First-principles data

ordered Hf₀.₅Zr₀.₅O₂ (P2₁), Cd-for-Hf substitution, ordered alloy; DFT (r2SCAN) (remark: this charge state isn't settled); Q_Bader(Cd), q = +1: 1.40 e